Simulation summary

1. LuTiFe11 in Imm2: DFT (PBE) net moment 1.62 μB per atom [lab value: LuTiFe11 (ThMn12 type, I4/mmm): saturation moment per atom 1.34 μB (4.2 K)]
2. NiZnSn2 in P-3m1, -3% biaxial strain in the (0001) plane: DFT (PBEsol) (remark: doubtful) energy relative to the unstrained cell 19.81 meV/atom
3. orthorhombic Ni3Zn3Pb2 in Pmm2, orthorhombic: rSCAN density of states within about 0.2 eV of the Fermi level 0.547 states/eV per atom
4. trigonal CdZnSSe in P3m1, trigonal, +2% (0001) biaxial strain, out-of-plane dimension fixed: DFT (PBE) (remark: doubtful) static permittivity 11.2
5. rhombohedral ScAlO3 (scandium aluminate) in R32, rhombohedral: HSE06 hybrid DFT theoretical smallest direct gap 6.391 eV
6. orthorhombic PtCuAsS2 in Cmc21, orthorhombic, [010] axis strained uniaxially by +2.4%: optB88-vdW (remark: doubtful) density of states within about 0.2 eV of the Fermi level 0.102 states/eV per atom
7. hexagonal Zr3Ag4Ge2 in P-62m, hexagonal: rVV10 (remark: doubtful: it includes the strain energy of another functional's geometry) energy of formation -0.27 eV per atom
8. WMo2Si6 in C222, +0.5% biaxial strain in the (010) plane: PET-OMat-S (machine-learned potential) energy relative to the unstrained cell 0.908 meV/atom, mean in-plane stress, positive in tension 2.174 GPa
9. trigonal WMo2VS8 in P3m1, trigonal, [11-20] axis strained uniaxially by +1%: PBE+D3(BJ) lattice constant a 3.151 Å, lattice constant c 23.86 Å, density 5.495 g/cm³, mean distance to the nearest neighbour 2.385 Å, shortest distance from V to its first shell of neighbours 2.346 Å, longest distance from V to its first shell of neighbours 2.354 Å
10. trigonal Mo2SSe2Te in P3m1, trigonal, under biaxial strain of +0.75% in the (0001) plane: HSE06@PBE theoretical smallest direct gap 1.920 eV
11. Na3GaF6 in Fm-3m: DFT (PBEsol) volume 13.3 Å³ per atom
12. 1T-VTe2 in P-3m1, +3% uniaxial strain along [0001], other dimensions held: LDA (VWN) net moment 0.00 μB per atom